First-principles data

Crystal & Space group & System & Theory & Remark & Surface formation energy [J m⁻²] & experiment \\
\hline
AlSb (aluminum antimonide) & F$\bar{4}$3m & (110) slab, 8.7 Å thin film & RPBE+D3 & doubtful: it includes the strain energy of another functional's geometry & 0.71 & - \\
CaMgH$_{4}$ & P2$_{1}$/m & (100) slab, 11.5 Å thin film & PBE+D4 & doubtful: it includes the strain energy of another functional's geometry & 0.77 & - \\
HfTaC$_{2}$ & P4/mmm & (110) slab, 4.5 Å thin film & PET-OMat-S (machine-learned potential) & - & 1.60 & - \\
rock-salt KCl & Fm-3m & (001) surface, 15.6 Å film & SevenNet-l3i5 (machine-learned potential) & - & 0.11 & surface energy = 0.11 J/m² ((001) face, extrapolated to 0 K, cleavage or contact angle) \\
ZrS$_{2}$ (zirconium(IV) sulfide) & Pca2$_{1}$ & (100) slab, 12.8 Å thin film & r2SCAN+rVV10 & doubtful: it includes the strain energy of another functional's geometry & 1.20 & - \\
In$_{2}$B & Pnnm & (001) slab, 3.8 Å thin film & PET-OMat-S (machine-learned potential) & - & 0.47 & - \\
NiSb$_{2}$ (nickel diantimonide) & Pnnm & (010) slab, 15.9 Å thin film & DFT (PBE) & - & 0.75 & - \\
Ti$_{2}$CN & Pmmn & (010) slab, 4.2 Å thin film & DFT (PBEsol) & - & 1.82 & - \\
LiBi & P4/mmm & (110) slab, 9.4 Å thin film & DFT (PBE) & doubtful: it includes the strain energy of another functional's geometry & 0.39 & - \\
Ru$_{2}$Rh & C2/m & (001) slab, 18.4 Å thin film & DFT (PBEsol) & - & 2.83 & - \\
rutile ruthenium(IV) oxide & - & (001) slab, 6.2 Å thin film & MACE-MPA-0 (machine-learned potential) & - & 1.60 & - \\
Sn$_{2}$S$_{3}$Se & Imm2 & (110) slab, 10.5 Å thin film & PW91 & doubtful: it includes the strain energy of another functional's geometry & 0.30 & - \\
WN (tungsten mononitride) & P6$_{3}$mc & (10$\bar{1}$0) slab, 5.0 Å thin film & PET-OMat-S (machine-learned potential) & doubtful: the cells may differ in a second way, such as a distortion that only some of them made, so their differences needn't come from the stated change & 0.87 & - \\
BiS2 & C2/m & (001) surface, 22.0 Å film & DFT (PBE) & - & 0.09 & - \\
Hf$_{3}$N$_{2}$ & R3m & (11$\bar{2}$0) slab, 8.0 Å thin film & DFT (PBE) & - & 2.21 & - \\
B27 iron monoboride & - & (001) slab, 4.0 Å thin film & r2SCAN meta-GGA & doubtful: it includes the strain energy of another functional's geometry & 2.45 & - \\
TaAsO & P2$_{1}$/c & (010) slab, 8.4 Å thin film & r2SCAN meta-GGA & - & 0.95 & - \\
paratellurite (tellurium dioxide) & - & (001) slab, 5.6 Å thin film & CHGNet 0.3.0 (machine-learned potential) & - & 0.45 & - \\
Al$_{5}$P$_{2}$As$_{3}$ & R3m & (11$\bar{2}$0) slab, 6.0 Å thin film & SevenNet-l3i5 (machine-learned potential) & - & 0.78 & - \\
TaMo & Cmmm & (100) slab, 6.5 Å thin film & DFT (PBE) & - & 3.31 & - \\
zinc-blende ZnSe & - & (110) slab, 8.0 Å thin film & revPBE+D3(BJ) & doubtful: it includes the strain energy of another functional's geometry & 0.65 & surface energy = 0.6 J/m² ((110) face, fracture energy, fracture experiments) \\
GeSiC & P3m1 & (11$\bar{2}$0) slab, 9.9 Å thin film & DFT (PBE) & doubtful: it includes the strain energy of another functional's geometry & 0.80 & - \\
HfMo & Cmmm & (010) slab, 12.3 Å thin film & DFT (PBE) & - & 1.58 & - \\
Cu$_{3}$Al & Pmmn & (100) slab, 6.3 Å thin film & DFT (PBEsol) & - & 1.55 & - \\